Calculated properties

With PBEsol, we obtain for a neutral H interstitial in CuSe2 (space group Pnnm) (24-atom cell) a density of states within about 0.4 eV of the Fermi level of 0.413 states/eV per atom.
With PBEsol, we obtain for a substitutional Ta impurity (Ta_{Pa}) in face-centered cubic protactinium (substituted fraction x = 1/27) a density of states within about 0.4 eV of the Fermi level of 1.945 states/eV per atom.